First-principles data

* free-standing (100)-cut membrane of rutile-structured TiO2 (P42/mnm) comprising 6 cationic layers, double-sided adsorption, 1 H2O per side per (2×2) cell of 54 Å²: r2SCAN+rVV10 (remark: not checked against measurements; these methods wrongly put other TiO2 phases below rutile) energy relative to the bulk rutile (P42/mnm) phase and free H2O at 0 K 217.7 meV per cation